Computed values

With DFT (PBE), we obtain for CsCl-type nickel monoaluminide(1 1 0) surface (10.2 Å thick) an average nearest-neighbor distance of 2.468 angstrom, a separation of the film's two opposite outermost atomic planes of 8.335 angstrom and a shortest interatomic distance of 2.422 angstrom.
Calculations on monoclinic Al1 Ga1 Sb2(0 1 0) surface in Cm, no. 8 (11.0 Å thick) with DFT (PBEsol) yield an average nearest-neighbor distance of 2.788 angstrom, a separation of the film's two opposite outermost atomic planes of 9.159 angstrom and a shortest interatomic distance of 2.746 angstrom.